Simulation summary

| Formula | Symmetry | Theory | Remark | Formation enthalpy [eV/atom] |
|---|---|---|---|---|
| Al6NiTi | C2, monoclinic | PBEsol | - | -0.30 |
| CdGe3C2 | P3m1, trigonal | RPA@r2SCAN | - | 0.88 |
| NbCoNO | P4/nmm | BEEF-vdW | - | -0.67 |
| Al3Co2Mn | P4/mmm, tetragonal | r2SCAN | doubtful: the cell isn't fully relaxed | -0.46 |
| Fe6NO | R-3, rhombohedral | RPA@PBEsol | doubtful: it includes the strain energy of another functional's geometry | -0.07 |
| Ni7Pt2Pd2 | C2/m, monoclinic | PET-OMat-S (machine-learned potential) | - | -0.03 |
| Al6Zn6Y2Gd | Fmmm, orthorhombic | PET-OMat-S (machine-learned potential) | - | -0.41 |
| Heusler Au2MnIn | - | HSE06 | doubtful: it includes the strain energy of another functional's geometry | -0.28 |